{"formula": "silicon-I", "case": "(Cᵢ + Sb_{Si}) complex", "xc": "HSE06 hybrid DFT", "remark": "shallow levels aren't counted", "most positive stable net charge [e]": 2, "lowest stable charge state [e]": -1}